A nanosheet of NiSnO$_2$ was studied in PBEsol (remark: doubtful: it includes the strain energy of another functional's geometry), where its enthalpy of formation equals -0.92 eV/atom.
Within MACE-MPA-0 (machine-learned potential), Mn$_3$Pd$_3$Si$_2$Ge (P$\bar{6}$) is found to have a Θ$_D$ (elastic) of 359.7 K.
A neutral Ta vacancy (V$_{\mathrm{Ta}}$) (6-fold site) in TaMoN$_2$ (P3) (vs. pure elements, 36 atoms/cell) was studied in PBEsol, where its formation energy equals 1.28 eV.
TiNbSi$_4$ (F222) was studied in r2SCAN, where its volume per atom equals 14.3 Å^3/atom.